| Compound | Space group | Case | Functional | Remark | E_vac − E_F [eV] |
|---|---|---|---|---|---|
| Au2Cu2Sn3Bi | P3m1, trigonal | (11-20) surface plane, 8.6 Å thick layer | PBEsol | - | 4.50 |
| CsCo2P2 | I4/mmm, tetragonal | (100) surface plane, 5.5 Å thick layer | MGGAC | - | 3.50 |
| LaZn2GaGe | Imm2, orthorhombic | (010) surface plane, 8.6 Å thick layer | EV93 | - | 3.41 |
| LaIn3Bi2 | C2/c, monoclinic | (001) surface plane, 9.2 Å thick layer | optPBE-vdW | - | 3.99 |
| Nb2W3Mo4 | P-3m1, trigonal | (11-20) surface plane, 8.9 Å thick layer | vdW-DF3-opt2 | - | 4.79 |
| VRh3 | Pm-3m, cubic | (111) surface plane, 8.7 Å thick layer | MVS | - | 4.95 |
| Ti2RuNi2Al5 | P4/mmm, tetragonal | (101) surface plane, 5.7 Å thick layer | r2SCAN | - | 3.90 |
| SrMg2Rh2 | P4/mbm, tetragonal | (100) surface plane, 7.8 Å thick layer | rMGGAC | - | 3.69 |
| CaZn2Si2 | I4/mmm | (100) surface, 6.3 Å film | HSE06 | - | 4.13 |
| Ta2Nb2CrN5 | I4mm, tetragonal | (110) surface plane, 4.3 Å thick layer | PBEsol | not the ground state | 3.37 |
| V4Al3 | I4/mmm, tetragonal | (100) surface plane, 7.8 Å thick layer | LDA | - | 3.81 |
| Mg6Si2N | Fm-3m | (111) surface, 14.6 Å film | HSE06 | - | 3.95 |
| CaAlF6 | Fm-3m, cubic | (001) surface plane, 8.1 Å thick layer | r2SCAN | - | 9.88 |
| ZrInSeS | R3m, rhombohedral | (11-20) surface plane, 5.4 Å thick layer | SCAN+rVV10 | doubtful | 4.20 |
| NiAl2 | I4/mmm, tetragonal | (100) surface plane, 4.0 Å thick layer | r2SCAN | - | 4.42 |
| V2MoTe6 | C2/m, monoclinic | sheet, 1 monolayer | rVV10 | - | 4.85 |